Calculated properties

Within r2SCAN, PuRuF6 (P-1) is found to have a hole effective mass along [111̄] of 16 m_0.